{"formula": "Al₂AuPt₉", "sg": "P4/mmm", "xc": "r²SCAN", "elastic constant (C11) [GPa]": 307, "elastic constant (C12) [GPa]": 216, "elastic constant (C13) [GPa]": 203, "elastic constant (C33) [GPa]": 314, "elastic constant (C44) [GPa]": 74.5, "elastic constant (C66) [GPa]": 108}
{"formula": "FeAsP", "sg": "Pmn2₁", "xc": "r²SCAN", "hole mass (along c) [m_e]": 1.3, "hole mass (along b) [m_e]": 1.3, "hole mass (along a) [m_e]": 2.1}